Computed values

| Formula | System | Method | Remark | Result |
|---|---|---|---|---|
| OH⁻-induced rupture of the Si–F bond of Si(OH)3-F in aqueous media | 4 further explicit waters, etchant at 1 mol/L, associative path | ωB97M-V/C-PCM//B3LYP-D4 | this method missed its lab check | Gibbs free energy barrier at 25 °C (largest rise from the reactants or any preceding minimum) 40.6 kJ mol⁻¹; log10 of the Eyring rate constant per bond (s⁻¹) at 25 °C and 1 M etchant 5.7 |
| neutral Si–O bond hydrolysis in SiF3–OSi(OH)3 (SiO2 cluster model) in water | no further explicit waters, etchant at 1 mol/L, associative path | DLPNO-CCSD(T)/CBS//B3LYP-D4 plus ωB97M-V/SMD solvation | this method missed its lab check | Gibbs free energy barrier at 25 °C (largest rise from the reactants or any preceding minimum) 128.4 kJ mol⁻¹; log10(k_Eyring/s⁻¹) per bond at 25 °C in pure water -9.7 |
| aqueous-phase silicon–carbon bond oxidation of Si(OH)2F-CH3 (a model cluster for a low-dielectric-constant organosilicate) with H2SO5 as the oxidant | 3 further explicit waters, etchant at 1 mol/L, its parts already together, multistep oxidation | ωB97M-V/SMD//B3LYP-D4 | this method missed its lab check; probably too high, as this functional overestimates saddles with a long O-O bond | Gibbs free energy barrier at 25 °C (largest rise from the reactants or any preceding minimum) 147.0 kJ mol⁻¹; log10 of the Eyring rate constant per bond (s⁻¹) at 25 °C and 1 M preassociated etchant -13.0 |
| water-induced Si–Si bond scission in the Si(SiH3)(OH)2-SiH3 cluster model of silicon in aqueous solution | 2 further explicit waters, in pure water, direct path with no adduct | PBE0-D3(BJ)/SMD//B3LYP-D4 | this method missed its lab check; a lower path may exist | Gibbs free energy barrier at 25 °C (largest rise from the reactants or any preceding minimum) 96.1 kJ mol⁻¹; log10(k_Eyring/s⁻¹) per bond at 25 °C in pure water -4.0 |
| aqueous cleavage of the Ge-N bond of Ge(OH)3-NHGeH3 (a cluster model of germanium oxynitride) by water | 3 further explicit waters, in pure water, an alternative to the lowest path found, associative path | LC-ωPBE-D3(BJ)/SMD//B3LYP-D4 | this method missed its lab check | Gibbs free energy barrier at 25 °C (largest rise from the reactants or any preceding minimum) 61.2 kJ mol⁻¹ |
| aqueous-phase Ge-O bond scission by HF in the SiGe oxide model cluster Ge(OH)3-OSiH3 | no further explicit waters, etchant at 1 mol/L, an alternative to the lowest path found, associative path | DLPNO-CCSD(T)/CBS//B3LYP-D4 plus ωB97M-V/SMD solvation | this method missed its lab check | Gibbs free energy barrier at 25 °C (largest rise from the reactants or any preceding minimum) 91.7 kJ mol⁻¹ |
| aqueous cleavage of the Ge-Ge bond of Ge(OH)2-Ge on an edge of a ten-atom cage cut from germanium and capped with H, as on a (100) face (a cluster model of germanium) by F⁻ | 3 further explicit waters, etchant at 1 mol/L, associative path | PBE0-D3(BJ)/SMD//B3LYP-D4 | this method missed its lab check; ωB97M-V's barriers for Ge and SiGe are far above those from measured etch rates | Gibbs free energy barrier at 25 °C (largest rise from the reactants or any preceding minimum) 117.9 kJ mol⁻¹; log10 of the Eyring rate constant per bond (s⁻¹) at 25 °C and 1 M etchant -7.9 |
| aqueous cleavage of the Si-Si bond of SiF-Si at a corner of a ten-atom cage cut from silicon and capped with H, as on a (111) face (a cluster model of silicon) by acid hydrolysis with H3O⁺ | 3 further explicit waters, etchant at 1 mol/L, a second alternative to the lowest path found, associative path | PBE0-D3(BJ)/SMD//B3LYP-D4 | this method missed its lab check; a structure keeps a stray imaginary mode; probably too high, as the hydronium must stay beside the bond | Gibbs free energy barrier at 25 °C (largest rise from the reactants or any preceding minimum) 168.1 kJ mol⁻¹ |
| the aqueous cleavage of the Si-C bond of SiF3-C6H5 (a cluster model of a low-k film, as made or after a plasma) by F⁻ | 3 further explicit waters, etchant at 1 mol/L, an alternative to the lowest path found, associative path | PBE0-D3(BJ)/SMD//B3LYP-D4 | this method missed its lab check; rough, as a constrained structure stands in for a saddle | Gibbs free energy barrier at 25 °C (largest rise from the reactants or any preceding minimum) 116.1 kJ mol⁻¹ |
| aqueous Ge(OH)3-OGe(OH)3 + H3PO4 reaction (Ge–O cleavage, GeO2 cluster model) | 4 further explicit waters, etchant at 1 mol/L, associative path | ωB97M-V/C-PCM//B3LYP-D4 | this method missed its lab check | Gibbs free energy barrier at 25 °C (largest rise from the reactants or any preceding minimum) 42.0 kJ mol⁻¹; log10 of the Eyring rate constant per bond (s⁻¹) at 25 °C and 1 M etchant 5.4 |
| aqueous-phase Si-O bond breaking of the silylated oxide or low-k film cluster model Si(CH2Cl)(CH3)2-OSiH3 by F⁻ | 3 further explicit waters, etchant at 1 mol/L, associative path | ωB97M-V/SMD//B3LYP-D4 | this method missed its lab check | Gibbs free energy barrier at 25 °C (largest rise from the reactants or any preceding minimum) 80.5 kJ mol⁻¹; log10 of the Eyring rate constant per bond (s⁻¹) at 25 °C and 1 M etchant -1.3; log_10 of the per-bond second-order Eyring rate constant (M⁻¹ s⁻¹) at 25 °C in the dilute limit -1.3 |
| the aqueous cleavage of the Ge-Si bond of GeH2(SiH3)-SiH3 (a cluster model of SiGe) by OH⁻ | 4 further explicit waters, etchant at 1 mol/L, an alternative to the lowest path found, associative path | r2SCAN-D4/SMD//B3LYP-D4 | this method missed its lab check; ωB97M-V's barriers for Ge and SiGe are far above those from measured etch rates | Gibbs free energy barrier at 25 °C (largest rise from the reactants or any preceding minimum) 123.4 kJ mol⁻¹ |
| the aqueous cleavage of the Si-N bond of Si(OSiH3)2(NH2)-NHSiH3 (a cluster model of silicon oxynitride) by F⁻ with NH4⁺ | 3 further explicit waters, etchant at 1 mol/L, its parts already together, an alternative to the lowest path found, associative path | ωB97M-V/C-PCM//B3LYP-D4 | this method missed its lab check; ωB97M-V's Si-N barriers are far below those from measured etch rates | Gibbs free energy barrier at 25 °C (largest rise from the reactants or any preceding minimum) 52.4 kJ mol⁻¹ |
| the aqueous cleavage of the Ge-O bond of GeH2(GeH3)-OH (a cluster model of germanium) by water | 3 further explicit waters, in pure water, associative path | r2SCAN-D4/SMD//B3LYP-D4 | this method missed its lab check | Gibbs free energy barrier at 25 °C (largest rise from the reactants or any preceding minimum) 89.9 kJ mol⁻¹; log10(k_Eyring/s⁻¹) per bond at 25 °C in pure water -3.0 |
| aq. Cl2 oxidation of Ga(OH)2(H2O)-PH2 (Ga-P bond, GaP cluster model) | 3 further explicit waters, etchant at 1 mol/L, multistep oxidation | ωB97M-V/C-PCM//B3LYP-D4 | this method missed its lab check; rough, as its top isn't a saddle; the metal has fewer neighbors than in many solids, so may react far more easily than its film; the metal may hold too few waters; ωB97M-V's barriers on metals are below measured ones | Gibbs free energy barrier at 25 °C (largest rise from the reactants or any preceding minimum) 1.1 kJ mol⁻¹; log10 of the Eyring rate constant per bond (s⁻¹) at 25 °C and 1 M etchant 12.6 |
| W–N bond scission by H3PO4(aq) in the WO2(OH)-NHWO2OH cluster model of an oxidized W nitride surface | 3 further explicit waters, etchant at 1 mol/L, an alternative to the lowest path found, a path on which the metal first binds the new group | LC-ωPBE-D3(BJ)/SMD//B3LYP-D4 | this method missed its lab check; the metal has fewer neighbors than in many solids, so may react far more easily than its film; the metal may hold too few waters; ωB97M-V's barriers on metals are below measured ones; forms with a further bridge, which can be much lower, were left out | Gibbs free energy barrier at 25 °C (largest rise from the reactants or any preceding minimum) 39.6 kJ mol⁻¹ |
| aqueous H2O2 oxidation, with HF participating, of the Ge–Si bond in a cluster mimicking SiGe (Ge(OH)3-SiH3) | 3 further explicit waters, etchant at 1 mol/L, its parts already together, multistep oxidation | r2SCAN-D4/SMD//B3LYP-D4 | this method missed its lab check; ωB97M-V's barriers for Ge and SiGe are far above those from measured etch rates | Gibbs free energy barrier at 25 °C (largest rise from the reactants or any preceding minimum) 35.6 kJ mol⁻¹; log10 of the Eyring rate constant per bond (s⁻¹) at 25 °C and 1 M preassociated etchant 6.6 |
| Ge-Ge oxidation in Ge(GeH3)(SiH3)(OH)-GeH3 (SiGe model cluster) by H2O2(aq) | 3 further explicit waters, etchant at 1 mol/L, one-step oxidation | ωB97M-V/SMD//B3LYP-D4 | this method missed its lab check; a lower path may exist; ωB97M-V's barriers for Ge and SiGe are far above those from measured etch rates | Gibbs free energy barrier at 25 °C (largest rise from the reactants or any preceding minimum) 149.2 kJ mol⁻¹; log10 of the Eyring rate constant per bond (s⁻¹) at 25 °C and 1 M etchant -13.3; log_10 of the per-bond second-order Eyring rate constant (M⁻¹ s⁻¹) at 25 °C in the dilute limit -13.3 |
| the aqueous cleavage of the Ge-Si bond of Ge(SiH3)(OH)2-SiH3 (a cluster model of SiGe) by HF | 2 further explicit waters, etchant at 1 mol/L, an alternative to the lowest path found, direct path with no adduct | ωB97M-V/C-PCM//B3LYP-D4 | this method missed its lab check; ωB97M-V's barriers for Ge and SiGe are far above those from measured etch rates | Gibbs free energy barrier at 25 °C (largest rise from the reactants or any preceding minimum) 172.1 kJ mol⁻¹ |
| Si-N bond breaking by H2O, with assistance from H3PO4, in the water-solvated Si(NH2)3-NHSi(CH3)3 cluster model of SiCN | 3 further explicit waters, etchant at 1 mol/L, an alternative to the lowest path found, associative path | ωB97M-V/SMD//B3LYP-D4 | this method missed its lab check; rough, as a constrained structure stands in for a saddle; ωB97M-V's Si-N barriers are far below those from measured etch rates | Gibbs free energy barrier at 25 °C (largest rise from the reactants or any preceding minimum) 40.5 kJ mol⁻¹ |
| Ge–Si bond cleavage in Ge(SiH3)3-SiH3 (a cluster model of SiGe) by aqueous F⁻ in the presence of NH4⁺ | 3 further explicit waters, etchant at 1 mol/L, its parts already together, direct path with no adduct | ωB97M-V/SMD//B3LYP-D4 | this method missed its lab check; a lower path may exist; ωB97M-V's barriers for Ge and SiGe are far above those from measured etch rates | Gibbs free energy barrier at 25 °C (largest rise from the reactants or any preceding minimum) 191.3 kJ mol⁻¹; log10 of the Eyring rate constant per bond (s⁻¹) at 25 °C and 1 M preassociated etchant -20.7 |
| aqueous H3PO4 etching step breaking the Si-O bond of SiH(CH3)2-OSiH3 (silylated oxide or low-k film cluster model) | 3 further explicit waters, etchant at 1 mol/L, direct path with no adduct | ωB97M-V/C-PCM//B3LYP-D4 | this method missed its lab check | Gibbs free energy barrier at 25 °C (largest rise from the reactants or any preceding minimum) 94.7 kJ mol⁻¹; log10 of the Eyring rate constant per bond (s⁻¹) at 25 °C and 1 M etchant -3.8 |
| cleavage of the Si-C bond in SiF3-CH2NH2 by aqueous HF, a cluster model for as-deposited and plasma-treated low-k dielectrics | 3 further explicit waters, etchant at 1 mol/L, associative path | ωB97M-V/SMD//B3LYP-D4 | this method missed its lab check | Gibbs free energy barrier at 25 °C (largest rise from the reactants or any preceding minimum, including off-path minima) 117.9 kJ mol⁻¹; log10 of the Eyring rate constant per bond (s⁻¹) at 25 °C and 1 M etchant -7.9; log_10 of the per-bond second-order Eyring rate constant (M⁻¹ s⁻¹) at 25 °C in the dilute limit 4.6 |
| aqueous cleavage of the Si-Si bond of Si(OSiH3)2(SiH3)-SiH3 (a cluster model of silicon under its native oxide) by F⁻ | 3 further explicit waters, etchant at 1 mol/L, an alternative to the lowest path found, associative path | LC-ωPBE-D3(BJ)/SMD//B3LYP-D4 | this method missed its lab check; rough, as a constrained structure stands in for a saddle | Gibbs free energy barrier at 25 °C (largest rise from the reactants or any preceding minimum) 76.2 kJ mol⁻¹ |